Calculated properties

DFT-PBE run on nickel disilicide [Fm3̄m], uniaxial [001] strain of -1.5% finished: density of states within about 0.2 eV of the Fermi energy = 0.297 states/eV per atom, average Fermi velocity = 6.894 10⁵ m/s, strain energy per atom = 0.560 meV/atom, σ_uniaxial (tensile > 0) = -0.938 GPa